Calculated properties

Crystal	Case	Theory	Remark	Result
Cl/Si(001)-(2×1), Cl-covered everywhere but the reaction site	reaction PH2C(CH3)3(g) → PHC(CH3)3* + H* (dissociative adsorption) at the two atoms of one dimer (bare Si and bare Si), A = 2.36 nm² per surface cell	transition-state theory on HSE06-D3(BJ)//r2SCAN+rVV10	r2SCAN+rVV10 missed its lab check on barriers	log10 of the rate constant in s⁻¹ from the adsorbed state at 400 °C 5.9; log10 of the rate constant in s⁻¹ from the adsorbed state at 600 °C 7.5; log10 of the rate constant in s⁻¹ from the adsorbed state at 800 °C 8.6; log10 of the rate constant in s⁻¹ from the adsorbed state at 1000 °C 9.3
(101)-oriented α-cristobalite SiO2 with 4.9 single surface silanol groups per square nanometer	etch step (*O)2(*S)SiF + HF(g) + H2O(g) → (*O)2SiF2 + *SH + H2O(g) (HF breaking the Si-S back bond, with H2O as the proton's relay; S in place of one of the site's O neighbours), simulation cell of 1.63 nm²	transition-state theory on HSE06-D3(BJ)//r2SCAN+rVV10 with a CCSD(T) cluster correction	r2SCAN+rVV10 missed its lab check on barriers; the products lie above the transition state	log10 of the rate constant in s⁻¹ for reaction from the adsorbed state at 25 °C -7.8; log10 of the rate constant in s⁻¹ for reaction from the adsorbed state at 250 °C 0.6; log10 of the rate constant in s⁻¹ for reaction from the adsorbed state at 600 °C 5.2